Calculated properties

When S on C's site next to interstitial O in 4H-SiC in P63mc (4H polytype, charge 0, on the C site with 4 Si at 1.89 Å, atom: Si with 1 O at 1.74 Å, 3 C at 1.88 to 1.94 Å and 1 S at 2.27 Å, 1.7 Å from the defect) is calculated with r2SCAN ΔSCF (remark: such values missed their lab check; the frozen core may make Si's shifts 10 to 20% too large), the Si 2p XPS chemical shift vs. the equivalent site in the defect-free crystal is 0.37 eV, the ΔEB(Si 2p) relative to the perfect-crystal Si site average is 0.39 eV, the initial-state contribution to the Si 2p core-level shift relative to the same site in the perfect crystal is 0.38 eV and the ΔEB(Si 2p) due to final-state effects (vs. the same site in the pristine host) is -0.01 eV.
We ran PBEsol ΔSCF on HSE06 geometries on a Si atom (bonded to 1 H at 1.52 Å, 1 O at 1.65 Å and 2 Si at 2.33 to 2.34 Å; bonded to the added H; 1.3 Å into the Si from the interface) at a regular Si-Si bond with added H and OH (charge 0; 1.0 Å into the Si from the interface) in a stack of crystalline Si(001) with a nitrided SiO2 overlayer (remark: atoms' shifts narrowly missed their lab check; one small model of the interface; the frozen core made Si's shifts 12% too large in test molecules) and found that its silicon 2p core-electron binding energy relative to its average inside the Si with the defect absent is 1.05 eV, its initial-state term of the Si 2p XPS chemical shift, measured from the mean peak position within the Si layer of the defect-free model is 0.62 eV and its Si 2p BE shift due to core-hole screening, relative to the mean line inside the Si in the absence of the defect is 0.43 eV.
We ran HSE06 ΔSCF on a Si atom (bonded to 1 H at 1.44 Å and 3 O at 1.61 to 1.64 Å; bonded to the added H; 2.6 Å into the amorphous SiO2 from the interface at the Si face (0001) of 4H-SiC) at an O vacancy with added 2 H (charge 0; 1.0 Å into the amorphous SiO2 from the interface at the Si face (0001) of 4H-SiC) in a stack of SiO2 on the polar faces of 4H-SiC (remark: atoms' shifts narrowly missed their lab check; one small model of the interface; the frozen core made Si's shifts 12% too large in test molecules; includes this model's interface dipole) and found that its Si 2p binding energy minus its average over interior sites of the 4H-SiC without the defect is 1.47 eV.
When a Si atom (bonded to 1 H at 1.48 Å, 1 N at 1.71 Å and 2 Si at 2.32 to 2.33 Å; bonded to the added H; 1.3 Å into the Si from the interface) at interstitial H (charge +1; 0.1 Å into the Si from the interface) in a stack of Si4O5N2/Si(001) interface is calculated with HSE06 ΔSCF (remark: atoms' shifts narrowly missed their lab check; one small model of the interface; includes a wider rearrangement of the stack; atoms move off their sites; the frozen core made Si's shifts 12% too large in test molecules), the change in the same atom's Si 2p binding energy on introducing the defect is -0.63 eV.